First-principles data

r2SCAN run on Al4 Ge2 Ni1 Y2 (118) (I4/mmm), no spin finished: E_vac − EF = 3.61 eV
r2SCAN+rVV10 run on K1 S2 Zr1 (10-17) (R-3m) finished: E_vac − EF = 2.06 eV